When SiFCl2⁻ formation by electron attachment to gas-phase SiFCl2I with loss of a neutral iodine atom is calculated with B2GP-PLYP-D3(BJ)//ωB97X-D3(BJ) (remark: not checked against measurements), the thermochemical threshold energy at 0 K is 0.45 eV.
We ran scalar-relativistic ωB97M-V on an isolated pair of neutral Mg and Sr atoms (lowest electronic state found, relative to the separate atoms) (remark: not checked against measurements) and found that its interaction energy (0.5 Å apart) is 959.0 eV, its interaction energy (0.6 Å apart) is 550.5 eV, its interaction energy (0.7 Å apart) is 326.5 eV, its interaction energy (0.8 Å apart) is 207.2 eV, its interaction energy (0.9 Å apart) is 140.0 eV and its interaction energy (1 Å apart) is 98.78 eV.
When gaseous Ta(NEt)Cl3 (name: trichloro(ethylimido)tantalum) is calculated with ωB97M-V//ωB97X-D3(BJ), the change in the cation's energy on relaxing from the neutral's geometry is -0.50 eV and the change in the anion's energy on relaxing from the neutral's geometry is -0.47 eV.
When Te on Si's site next to interstitial F in diamond cubic Si (Fd-3m) (in its lowest form at each charge) is calculated with HSE06 (remark: unreliable, as a carrier is only weakly bound; a charge isn't stable at this strain), the change in formation energy at a hydrostatic volume change of -1.5% (charge 0) is 182 meV, the change in formation energy at a hydrostatic volume change of +1.5% (charge 0) is -178 meV, the change in formation energy at -2% biaxial strain in the (001) plane in the most favourable orientation (charge 0) is 250 meV, the change in formation energy at +2% biaxial strain in the (001) plane in the most favourable orientation (charge 0) is -388 meV, the change in formation energy at -1% strain under uniaxial stress along [110] in the most favourable orientation (charge 0) is 53 meV and the change in formation energy at +1% strain under uniaxial stress along [110] in the most favourable orientation (charge 0) is -112 meV.
We ran PBEsol (partly with r2SCAN force constants) + T-matrix and Boltzmann transport on Mg on Si's site in 3C-SiC (F-43m) (charge -2, no free-carrier scattering, 1e20 defects/cm³) (remark: the same calculation in r2SCAN missed its lab check on dopants that give free carriers; the defect's scattering is probably a little low; may not be converged in the phonon mesh) and found that its lattice thermal conductivity at 300 K (free paths limited by boundaries to 20 nm) is 31.7 W/(m K), its lattice thermal conductivity at 300 K (free paths limited by boundaries to 100 nm) is 77.6 W/(m K) and its lattice thermal conductivity at 300 K (free paths limited by boundaries to 1000 nm) is 163 W/(m K).
We ran B3LYP-D4/C-PCM with no outer waters on aqueous [In(C2H3O2)2(H2O)4]⁺ (octahedral, singlet, ligand bound by 2 carboxyl O; ligand, in any protonation state: acetate) and found that its O-H bond length of the most positive H is 0.973 Å, its zero-point energy is 527.2 kJ/mol and its coordination number of In is 6.
When the silyl-transfer reaction InF3 + Si2H6 → In(SiH3)F2 + SiH3F in the gas phase is calculated with PBE0-D3(BJ)//ωB97X-D3(BJ) (remark: not checked against measurements), the reaction enthalpy at 298 K is -141.8 kJ/mol.
We ran ωB97M-V//ωB97X-D3(BJ) on the gas-phase ion-pair formation e⁻ + TeCl(OiPr) → TeCl⁻ + OiPr⁺ (rearranged) + e⁻ (remark: not checked against measurements) and found that its thermochemical threshold energy at 0 K is 5.51 eV.
We ran rev-vdW-DF2 on *CH3Br → *CH3 + *Br on the Al/Sc-terminated Al3Sc(111) facet (remark: not checked against measurements) and found that its reaction energy (each species adsorbed separately) is -1.68 eV.
When an O atom (bonded to 3 In and 1 Zn; 2.45 Å from the defect) at an O vacancy holding one H (charge -1; as H on metal; the missing O was bonded to 1 In and 2 Zn; nearest metals Zn at 1.9 Å, Zn at 2.2 Å, In at 2.4 Å, In at 2.8 Å and Zn at 3.1 Å) in amorphous In-Ga-Zn-O (In:Ga:Zn = 2:1:3) is calculated with LAK on r2SCAN geometries (remark: such values missed their lab check; a learned potential made the glass; it may ionize in a larger cell; metals trap two of the electrons, and in HSE06 such forms are almost never as stable as charge +1), the quadrupole coupling C_Q of ¹⁷O is 2.82 MHz.
We ran r2SCAN+rVV10 on the etch step (*N)3Si(NH2) + H2O(g) → (*N)2Si(NH2)(OH) + *NH (H2O breaking the Si-N back bond) on non-crystalline Si3N4 with surface concentrations [NH2] = 4.3 nm⁻² and [NH] = 4.3 nm⁻² (at the Si atom initially coordinated to four N atoms at 1.73, 1.73, 1.79 and 1.79 Å, breaking the 1.79 Å bond, 1.16 nm² supercell) (remark: its edge-sharing tetrahedra may be unusually reactive; one patch of a glass that a learned potential made; one site of one small amorphous model; the surface is metastable, as it has a lower form) and found that its length of the new Si-O bond in the product is 1.66 Å and its length of the new N-H bond in the product is 1.01 Å.
When tetragonal ordered PtCd0.5Zn0.5 (No. 123) is calculated with RPBE + Boltzmann transport (remark: the same calculation in r2SCAN missed its lab check), the electron mean free path at 295 K, as ρλ over the phonon-limited resistivity (along a) is 28.7 nm, the electron mean free path at 295 K, as ρλ over the phonon-limited resistivity (along c) is 31.7 nm, the current-weighted electron mean free path at 295 K (along a) is 31.0 nm and the current-weighted electron mean free path at 295 K (along c) is 33.2 nm.
We ran optB88-vdW//rev-vdW-DF2 on CH2NH2(ads) → CHNH2(ads) + H(ads) on Al-terminated γ-TiAl(110) (remark: not checked against measurements) and found that its reaction energy (each species adsorbed separately) is -0.06 eV.
We ran r2SCAN ΔSCF on HSE06 geometries on a Si atom (bonded to 4 O at 1.58 to 1.64 Å; 5.3 Å into the amorphous SiO2 from the interface) in a stack of amorphous SiO2 with an amorphous Hf0.5Zr0.5O2 overlayer (remark: atoms' shifts narrowly missed their lab check; one small model of the interface; the frozen core made Si's shifts 12% too large in test molecules) and found that its core-level Si 2p binding-energy shift (relative to the mean line inside the amorphous SiO2) is 0.00 eV.
When an O atom (bonded to 2 In, 1 Ga and 1 Zn; 2.99 Å from the defect) at interstitial H (charge +1; as a hydroxyl; nearest metals Ga at 2.5 Å, Zn at 2.6 Å, In at 2.7 Å, Zn at 2.8 Å and In at 3.0 Å) in amorphous In-Ga-Zn-O (In:Ga:Zn = 2:1:1) is calculated with HSE06 on r2SCAN geometries (remark: such values missed their lab check; a learned potential made the glass; includes a lasting rearrangement of the glass), the quadrupole coupling C_Q of ¹⁷O is 2.51 MHz.
We ran r2SCAN on a Zn atom (bonded to 4 O; 3.10 Å from the defect) at an O vacancy holding one H (charge +1; as H on metal; the missing O was bonded to 2 Ga and 2 Zn; nearest metals Zn at 1.8 Å, Zn at 2.0 Å, Ga at 2.5 Å, Zn at 3.0 Å and Ga at 3.0 Å) in amorphous Ga-Zn-O with Ga:Zn = 1:1 (remark: not checked against measurements; a learned potential made the glass; without the cell's charged background, about 0.2 eV higher per unit of positive charge; with the core hole its sign may differ) and found that its initial-state Zn 1s binding-energy shift (relative to its element's mean in the defect-free film) is 0.29 eV and its initial-state Zn 1s binding-energy shift (relative to the same atom without the defect) is -0.12 eV.